Computed values

Calculations on Mn6FePtGe (space group Pm) with r2SCAN meta-GGA yield a ρ of 8.61 g/cm³, a cohesive energy per atom of 3.95 eV per atom and a D(EF) of 0.489 per eV per atom.
With r2SCAN+U, we obtain for Na3Cr3Ti2O10 (space group Cm) a volume of 12 Å³/atom.
With DFT (PBE), we obtain for GdNi3Sn2 (space group P6/mmm) a formation energy of -0.3 eV per atom.
Calculations on Rb3LaI6 (space group R3) with r2SCAN meta-GGA yield a volume of 54 Å³/atom.
With r2SCAN+rVV10, we obtain for cadmium tetraphosphide (CdP4) (space group P21/c) a modulus of rigidity of 33 GPa and an E-modulus of 86 GPa.
With r2SCANh, we obtain for CaSnGeO5 (space group C2/c) a formation energy of -2.3 eV per atom.
Calculations on ReCo2 (space group Fd-3m) with r2SCAN meta-GGA yield a magnetic moment of 1.3 Bohr magnetons per atom.
With r2SCAN+rVV10, we obtain for Cs2SnBr2Cl2 (space group I4/mmm) a magnetic moment of 0.0 Bohr magnetons per atom.